Computed values

Within rMS-RPBEl, Ca2VO4 [Pbam] (ferromagnetic configuration) is found to have a hole effective mass mh* harmonically averaged over directions of 2.764 m₀ and a maximum local spin moment of 1.010 μB.
C26H10F2N4S2 [P-1] (at p = 2 GPa) was studied in HLE17, where its hole effective mass mh* harmonically averaged over directions equals 1.635 m₀.
PdSiSe3 [C2/m] was studied in r²SCAN+rVV10, where its hole effective mass mh* harmonically averaged over directions equals 1.084 m₀.
Within rVV10, ordered Ba0.5Sr0.5Tl2Se2 [P2/m] (keeping the BaSrTl4S4 lattice) is found to have a hole effective mass mh* harmonically averaged over directions of 0.289 m₀.
ZrSiC2 [P3m1] (+1.5% (0001) biaxial strain, out-of-plane dimension fixed) was studied in PBEsol, where its hole effective mass mh* harmonically averaged over directions equals 0.325 m₀, its ΔE vs. the undeformed cell equals 6.284 meV/atom and its average in-plane stress (σxx + σyy)/2 (tensile > 0) equals 5.298 GPa.
Within PBEsol, double perovskite Ba2YSbO6 [Fm-3m] (+4.5% shear strain between [110] and [001]) is found to have a hole effective mass mh* harmonically averaged over directions of 1.349 m₀, a ΔE vs. the undeformed cell of 6.947 meV/atom and a shear stress σs of 3.343 GPa.
Within r2SCAN, CuAl2AsSe2 [I-4m2] is found to have a hole effective mass mh* harmonically averaged over directions of 0.450 m₀.
2H-molybdenum ditelluride (under biaxial strain of +1.5% in the (11-20) plane) was studied in vdW-DF3-opt2, where its hole effective mass mh* harmonically averaged over directions equals 1.373 m₀.
Within PBEsol, ordered Sr0.8Ba0.2O [I4/m] (remark: doubtful) is found to have a hole effective mass mh* harmonically averaged over directions of 0.870 m₀.
Zn3STe2 [P3m1] (+0.5% uniaxial strain along [1-100]) was studied in PBEsol+D3, where its hole effective mass mh* harmonically averaged over directions equals 0.266 m₀.
ordered Zn0.5Cd0.5Te [P-4m2] (uniaxial strain ∥ [110]: +3%) was studied in PBEsol, where its hole effective mass mh* harmonically averaged over directions equals 0.154 m₀, its ΔE vs. the undeformed cell equals 2.758 meV/atom and its axial stress under uniaxial loading (tensile positive) equals 1.023 GPa.
Within mBEEF, Al2S3 [I41md] is found to have a hole effective mass mh* harmonically averaged over directions of 0.998 m₀.
NaFeAlH6 [P312] (+1.5% (0001) biaxial strain, out-of-plane dimension fixed) was studied in WC (remark: doubtful), where its hole effective mass mh* harmonically averaged over directions equals 6.570 m₀.
Within r²SCAN+D3(BJ), C6H4S4 [P-1] (at 0.5 GPa) is found to have a hole effective mass mh* harmonically averaged over directions of 2.279 m₀.
Within r2SCAN, beta-magnesium pyrovanadate (+1% [010] uniaxial strain, lateral dimensions fixed) (remark: doubtful) is found to have a hole effective mass mh* harmonically averaged over directions of 2.631 m₀.
Within mBEEF, Cs3ErV2O8 [P-3m1] is found to have a hole effective mass mh* harmonically averaged over directions of 2.900 m₀ and a maximum local spin moment of 2.800 μB.